LaTc4Si2 (lanthanum technetium silicide) in Cmmm, (010) facet, another cut
functional: GGA-PBE
surface energy: 1.55 J/m²

Ca2RuPd in Fm-3m
functional: r2SCAN+rVV10
formation energy: 0.02 eV per atom

B4AsP3 in P3m1, (11-20) facet
functional: r²SCAN
ionization potential: 5.45 eV

InGaTeO6 in P312
functional: HSE
calculated band gap: 3.43 eV

Nb2O4BrCl in Pmn21, (010) surface
functional: HSE06, with the vacuum from r2SCAN
ionisation energy by HSE06: 8.33 eV
electron affinity by HSE06: 5.48 eV

YZn2 intermetallic in Imma
functional: GGA-PBEsol
net magnetic moment: 0.00 μB per atom

ReRh intermetallic in Pmma
functional: r²SCAN
net magnetic moment: 0.00 μB per atom

PoOBr2 in C2/m
functional: r2SCAN+rVV10
volume: 28.2 Å³ per atom

unstrained W–10Re
functional: VASP (PBE) with frozen cores
unstable fault energy: 1.93 J/m²
tetragonal shear modulus C′: 164 GPa
Peierls stress: 0.879 GPa

DyBeSi (dysprosium beryllium silicide) in P63/mmc
functional: r²SCAN
remark: 4f moments left out
net magnetic moment: 0.00 μB per atom

Zn2GaSe3I in P1
functional: r2SCAN+rVV10
formation energy: -0.69 eV per atom

Ta5Ga3 intermetallic in P63/mcm
functional: r²SCAN
remark: the magnetic order is undecided
net magnetic moment: 0.04 μB per atom